orthorhombic IrLuSi (Pnma), r²SCAN geometry, b < a < c setting | LAK | G/A (ballistic) across (001): 0.216 ×10¹⁵ S/m² | G/A (ballistic) across (100): 0.170 ×10¹⁵ S/m² | G/A (ballistic) across (010): 0.252 ×10¹⁵ S/m² | G/A (ballistic) across (110): 0.233 ×10¹⁵ S/m² | G/A (ballistic) across (101): 0.205 ×10¹⁵ S/m² | G/A (ballistic) across (011): 0.259 ×10¹⁵ S/m²
orthorhombic copper germanium selenide (Imm2), r2SCAN-relaxed structure, a < c < b | DFT (PBEsol) (remark: it has a gap, or nearly one, in some functional, so may be no metal) | G/A (ballistic) across (111): 0.0926 ×10¹⁵ S/m²
orthorhombic V3B4 (Immm) | LAK (remark: not checked against measurements) | G/A (ballistic) across (001): 0.716 ×10¹⁵ S/m² | G/A (ballistic) across (100): 0.887 ×10¹⁵ S/m² | G/A (ballistic) across (010): 0.783 ×10¹⁵ S/m² | G/A (ballistic) across (110): 0.796 ×10¹⁵ S/m² | G/A (ballistic) across (101): 0.880 ×10¹⁵ S/m² | G/A (ballistic) across (011): 0.778 ×10¹⁵ S/m²
YPtAl (Pnma), r2SCAN structure, axes b < a < c | r2SCAN meta-GGA | G/A (ballistic) across (111): 0.418 ×10¹⁵ S/m²
rock salt scandium monoantimonide (Fm-3m), structure optimized with r2SCAN | r2SCAN+SOC (remark: without dispersion, so weakly bound layers or chains may lie too far apart) | G/A (ballistic) across (001): 0.147 ×10¹⁵ S/m² | G/A (ballistic) across (110): 0.150 ×10¹⁵ S/m² | G/A (ballistic) across (111): 0.152 ×10¹⁵ S/m²
pyrite-type nickel diarsenide (Pa-3), structure optimized with r2SCAN | LAK | G/A (ballistic) across (001): 0.152 ×10¹⁵ S/m² | G/A (ballistic) across (110): 0.149 ×10¹⁵ S/m² | G/A (ballistic) across (111): 0.148 ×10¹⁵ S/m²
delta-Ni3Sb, r2SCAN-relaxed structure, a < c < b | r2SCAN+SOC | G/A (ballistic) across (001): 0.849 ×10¹⁵ S/m² | G/A (ballistic) across (100): 0.963 ×10¹⁵ S/m² | G/A (ballistic) across (010): 0.720 ×10¹⁵ S/m² | G/A (ballistic) across (110): 0.914 ×10¹⁵ S/m² | G/A (ballistic) across (101): 0.950 ×10¹⁵ S/m² | G/A (ballistic) across (011): 0.786 ×10¹⁵ S/m²
A15 PtNb3, structure optimized with r2SCAN | HSE06 hybrid DFT (remark: the lattice has imaginary phonons at 295 K in one or more functionals) | G/A (ballistic) across (001): 0.496 ×10¹⁵ S/m² | G/A (ballistic) across (110): 0.513 ×10¹⁵ S/m² | G/A (ballistic) across (111): 0.516 ×10¹⁵ S/m²
Rh2As (Fm-3m) | RPBE (remark: not checked against measurements) | G/A (ballistic) across (001): 0.728 ×10¹⁵ S/m² | G/A (ballistic) across (110): 0.692 ×10¹⁵ S/m² | G/A (ballistic) across (111): 0.704 ×10¹⁵ S/m² | orientation-averaged ballistic conductance per unit area: 0.706 ×10¹⁵ S/m²
Ca2Ni3Ge2 (Pmma), r2SCAN structure, axes b < c < a | r2SCAN+SOC | G/A (ballistic) across (111): 0.437 ×10¹⁵ S/m²
TiOsGe (Ima2), r2SCAN structure, axes c < a < b | LAK | G/A (ballistic) across (111): 0.157 ×10¹⁵ S/m²
tetragonal InAu2Y2 (P4/mbm), structure optimized with r2SCAN | HSE06 hybrid DFT | G/A (ballistic) across (001): 0.627 ×10¹⁵ S/m² | G/A (ballistic) across (100): 0.293 ×10¹⁵ S/m² | G/A (ballistic) across (110): 0.283 ×10¹⁵ S/m² | G/A (ballistic) across (101): 0.600 ×10¹⁵ S/m² | G/A (ballistic) across (111): 0.576 ×10¹⁵ S/m²
orthorhombic Cd2PdLa (Cmcm), r2SCAN-relaxed structure, a < c < b | r2SCAN+SOC | G/A (ballistic) across (111): 0.400 ×10¹⁵ S/m²
orthorhombic NiNbP (Pnma), r²SCAN geometry, b < a < c setting | r2SCAN meta-GGA | G/A (ballistic) across (001): 0.192 ×10¹⁵ S/m² | G/A (ballistic) across (100): 0.172 ×10¹⁵ S/m² | G/A (ballistic) across (010): 0.173 ×10¹⁵ S/m² | G/A (ballistic) across (110): 0.176 ×10¹⁵ S/m² | G/A (ballistic) across (101): 0.189 ×10¹⁵ S/m² | G/A (ballistic) across (011): 0.178 ×10¹⁵ S/m²
tungsten aluminium boride MAB phase | HSE06 hybrid DFT (remark: not checked against measurements) | G/A (ballistic) across (111): 0.359 ×10¹⁵ S/m² | orientation-averaged ballistic conductance per unit area: 0.309 ×10¹⁵ S/m²
hexagonal InZr2N (P6_3/mmc), structure optimized with r2SCAN | DFT (PBEsol) | G/A (ballistic) across (0001): 0.408 ×10¹⁵ S/m² | G/A (ballistic) across (10-10): 0.356 ×10¹⁵ S/m² | G/A (ballistic) across (11-20): 0.357 ×10¹⁵ S/m² | G/A (ballistic) across (10-11): 0.365 ×10¹⁵ S/m²
cubic Ru7Lu4Ge6 (Im-3m), structure optimized with r2SCAN | HSE06 hybrid DFT | G/A (ballistic) across (001): 0.287 ×10¹⁵ S/m² | G/A (ballistic) across (110): 0.309 ×10¹⁵ S/m² | G/A (ballistic) across (111): 0.321 ×10¹⁵ S/m²
tetragonal NiCaGe (P4/nmm), structure optimized with r2SCAN | DFT (PBEsol) | G/A (ballistic) across (001): 0.357 ×10¹⁵ S/m² | G/A (ballistic) across (100): 0.718 ×10¹⁵ S/m² | G/A (ballistic) across (110): 0.733 ×10¹⁵ S/m² | G/A (ballistic) across (101): 0.646 ×10¹⁵ S/m² | G/A (ballistic) across (111): 0.687 ×10¹⁵ S/m²
orthorhombic Hg11K3 (Immm), structure optimized with r2SCAN, axes chosen so that c > b > a | LAK | G/A (ballistic) across (111): 0.253 ×10¹⁵ S/m²
orthorhombic Ga5Zr3 (Cmcm), r²SCAN geometry, b < a < c setting | DFT (PBEsol) | G/A (ballistic) across (111): 0.318 ×10¹⁵ S/m²
SnTa3S6 (P63/mcm), r2SCAN structure | LAK | G/A (ballistic) across (0001): 0.0544 ×10¹⁵ S/m² | G/A (ballistic) across (10-10): 0.246 ×10¹⁵ S/m² | G/A (ballistic) across (11-20): 0.248 ×10¹⁵ S/m² | G/A (ballistic) across (10-11): 0.233 ×10¹⁵ S/m²
YRh2B2C (I4/mmm), r2SCAN structure | LAK | G/A (ballistic) across (001): 0.499 ×10¹⁵ S/m² | G/A (ballistic) across (100): 0.554 ×10¹⁵ S/m² | G/A (ballistic) across (110): 0.576 ×10¹⁵ S/m² | G/A (ballistic) across (101): 0.544 ×10¹⁵ S/m² | G/A (ballistic) across (111): 0.567 ×10¹⁵ S/m²
orthorhombic Ga8Cu3Lu3 (Immm), structure optimized with r2SCAN, axes chosen so that c > b > a | DFT (PBEsol) | G/A (ballistic) across (001): 0.245 ×10¹⁵ S/m² | G/A (ballistic) across (100): 0.332 ×10¹⁵ S/m² | G/A (ballistic) across (010): 0.340 ×10¹⁵ S/m² | G/A (ballistic) across (110): 0.329 ×10¹⁵ S/m² | G/A (ballistic) across (101): 0.325 ×10¹⁵ S/m² | G/A (ballistic) across (011): 0.333 ×10¹⁵ S/m²
B2 LuAu (Pm-3m), r2SCAN structure | LAK | G/A (ballistic) across (001): 0.616 ×10¹⁵ S/m² | G/A (ballistic) across (110): 0.703 ×10¹⁵ S/m² | G/A (ballistic) across (111): 0.752 ×10¹⁵ S/m²